Computed values

At the r2SCAN level, cubic strontium zirconium oxide shows a shear modulus (VRH average) of 98.08 GPa, an isotropic Young's modulus in the Voigt–Reuss–Hill (VRH) scheme of 246.0 GPa, an E − E(Pnma) of 48.33 meV/atom, a Hill-averaged Poisson ratio of 0.254 and a longitudinal sound speed in the polycrystalline material of 7.514 km/s. In the lab, SrZrO3 (Pnma) shows a Poisson's ratio of 0.25. In the lab, SrZrO3 (perovskite, Pnma) shows a Young's modulus of 170 GPa.